Compound, Space group, System, Functional, Computed band gap E_g [eV]
B₃P₂As, Pmm2, under 8 GPa, DFT-HSE06, 1.85
ordered SrCd₀.₅Zn₀.₅OS, P3m1, -, DFT-r2SCAN, 2.60
C₁₄H₄Te₁₂, P1̄, -, r2SCAN+D3(BJ), 0.35
Mg₂PbSe₂Te, Cmc2₁, fixed Mg₂CdSe₂Te cell, WC, 1.62